OFR2 run on Hf2TlC in P63/mmc, S substituting for C, 12.5% S finished: mean density of states in a window of roughly ±0.4 eV centred on E_F = 0.303 states/eV per atom
DFT (r2SCAN) run on monoclinic Ga3Cd2ZnV in C2/m finished: mean density of states in a window of roughly ±0.4 eV centred on E_F = 0.347 states/eV per atom, G_H = 50.54 GPa, Young's modulus (Voigt–Reuss–Hill average) = 128.0 GPa, Voigt-Reuss-Hill Poisson ratio ν_VRH = 0.267, longitudinal sound velocity v_l (polycrystalline) = 4.638 km s⁻¹, v_t (polycrystal) = 2.616 km s⁻¹
DFT (r2SCAN) run on rhombohedral Cr3Cu2AsS8 in R-3m finished: mean density of states in a window of roughly ±0.4 eV centred on E_F = 0.374 states/eV per atom, spin polarisation near the Fermi level = 32.16 %, maximum site-projected spin moment = 2.785 Bohr magnetons
DFT (r2SCAN) run on rhombohedral CuCo3Nb2 in R-3m, neutral copper vacancy defect (VCu), 24-atom cell (remark: doubtful: the cells may be in different spin or electronic states, so their differences needn't come from the stated change) finished: mean density of states in a window of roughly ±0.4 eV centred on E_F = 0.979 states/eV per atom, net spin magnetic moment per cell = 23.46 Bohr magnetons
AM05 run on Ni3Sn2 in C2/m, Al substituting for Sn (6-fold site), 1 in 12 finished: mean density of states in a window of roughly ±0.4 eV centred on E_F = 0.550 states/eV per atom
r2SCAN+SOC run on orthorhombic Sn2Zn2La3 in Immm, neutral interstitial tin (Sn_i), 35-atom cell (remark: doubtful: a label or description may not fit the structure that was computed) finished: mean density of states in a window of roughly ±0.4 eV centred on E_F = 0.675 states/eV per atom
r2SCAN+SOC run on tetragonal ordered MgIn4.5Ga0.5 in P4/mmm finished: mean density of states in a window of roughly ±0.4 eV centred on E_F = 0.434 states/eV per atom
vdW-DF-cx run on In2Ni3Se2 shandite finished: mean density of states in a window of roughly ±0.4 eV centred on E_F = 0.518 states/eV per atom